RPBE//rev-vdW-DF2 run on Rh(CH2CHCH2)3* on O-precovered Rh(111), 10.2 O nm⁻², in-plane cell area 1.57 nm² (remark: the same calculation in rev-vdW-DF2 missed its lab check on clean surfaces; an adsorbed state may be short-lived; it may split as it lands; it binds differently on the clean surface) finished: ΔE_ads relative to the clean surface (positive = weaker adsorption) = -0.16 eV
r2SCAN+rVV10//rev-vdW-DF2 run on HCHO adsorbed on Ru(0001) precovered with 1.9 (EtCp) per nm², 1.59 nm² cell (remark: the same calculation in rev-vdW-DF2 missed its lab check on clean surfaces; the clean surface's cell may differ in width) finished: ΔE_ads relative to the clean surface (positive = weaker adsorption) = -0.03 eV
rev-vdW-DF2 run on SiH3Cl at Si-terminated MoSi2(112) (tetragonal polymorph) precovered by 1.8 C6H6 per nm², in-plane cell area 1.65 nm² (remark: this method missed its lab check on clean surfaces; the clean surface's cell may differ in width) finished: ΔE_ads relative to the clean surface (positive = weaker adsorption) = -0.09 eV
optB88-vdW//rev-vdW-DF2 run on SiH3SiH2SiH2 on Mo3Si(110) with Si termination and an I precoverage of 5.9 per nm², in-plane cell area 1.35 nm² (remark: the same calculation in rev-vdW-DF2 missed its lab check on clean surfaces; an adsorbate has partly split) finished: ΔE_ads relative to the clean surface (positive = weaker adsorption) = 1.92 eV
optB88-vdW//rev-vdW-DF2 run on SiH3CH3 on NbSi2(10-12) with Si termination and an I precoverage of 5.2 per nm², in-plane cell area 1.53 nm² (remark: the same calculation in rev-vdW-DF2 missed its lab check on clean surfaces; the surface itself rearranges; an adsorbed state may be short-lived; it binds differently on the clean surface) finished: ΔE_ads relative to the clean surface (positive = weaker adsorption) = 0.19 eV
r2SCAN+rVV10//rev-vdW-DF2 run on BH2* on F-precovered Ir(211), 12.8 F nm⁻², in-plane cell area 1.09 nm² (remark: the same calculation in rev-vdW-DF2 missed its lab check on clean surfaces; a bond is so stretched that an adsorbate may be little more than its pieces; the layer rearranges into a higher form than its reference, and a lower one may exist; an adsorbed state may be short-lived) finished: ΔE_ads relative to the clean surface (positive = weaker adsorption) = 0.42 eV
RPBE//rev-vdW-DF2 run on SiH3CH3* on Si-terminated C54-TiSi2(111) precovered by F* at 15.4 nm⁻², in-plane cell area 1.36 nm² (remark: the same calculation in rev-vdW-DF2 missed its lab check on clean surfaces; the surface itself rearranges; the layer rearranges into a lower form than its reference; the layer has a lower arrangement that the search missed; may include a further rebuilding of the surface; it binds differently on the clean surface) finished: ΔE_ads relative to the clean surface (positive = weaker adsorption) = -0.08 eV
RPBE//rev-vdW-DF2 run on SiH2Cl adsorbed on Si-terminated CoSi2(111) precovered with 1.3 iPr-amd per nm², 1.49 nm² cell, iPr-amd: N,N'-diisopropylacetamidinate (remark: the same calculation in rev-vdW-DF2 missed its lab check on clean surfaces; the clean surface's cell may differ in width) finished: ΔE_ads relative to the clean surface (positive = weaker adsorption) = 0.76 eV
optB88-vdW//rev-vdW-DF2 run on AlH(CH3) adsorbed on Al/Ni-terminated NiAl(110) precovered with 2.4 acac per nm², 1.64 nm² cell, acac: acetylacetonate (remark: the same calculation in rev-vdW-DF2 missed its lab check on clean surfaces; the clean surface's cell may differ in width) finished: ΔE_ads relative to the clean surface (positive = weaker adsorption) = -0.51 eV
optB88-vdW//rev-vdW-DF2 run on SiHI2 adsorbate on Co/Si-terminated CoSi(100) with a preadsorbed iPr-dad density of 0.6 nm⁻², 1.56 nm² cell, iPr-dad: 1,4-diisopropyl-1,4-diazabutadiene (remark: the same calculation in rev-vdW-DF2 missed its lab check on clean surfaces; an adsorbed state may be short-lived; the clean surface's cell may differ in width) finished: ΔE_ads relative to the clean surface (positive = weaker adsorption) = -0.25 eV
optB88-vdW//rev-vdW-DF2 run on atomic O on O-precovered Mo(321) (10.8 O/nm²), in-plane cell area 1.67 nm² (remark: the same calculation in rev-vdW-DF2 missed its lab check on clean surfaces; the clean surface's cell may differ in width) finished: ΔE_ads relative to the clean surface (positive = weaker adsorption) = 0.60 eV
optB88-vdW//rev-vdW-DF2 run on AlH(CH3) adsorbed on Al-terminated θ-CuAl2(001) precovered with 1.1 iPr-amd per nm², 1.83 nm² cell, iPr-amd: N,N'-diisopropylacetamidinate (remark: the same calculation in rev-vdW-DF2 missed its lab check on clean surfaces; the clean surface's cell may differ in width) finished: ΔE_ads relative to the clean surface (positive = weaker adsorption) = 0.13 eV